Ta3Si (space group #1), titanium on the tantalum site (4-fold site), 1 in 24 by r²SCAN → substitution energy E_sub -0.3 eV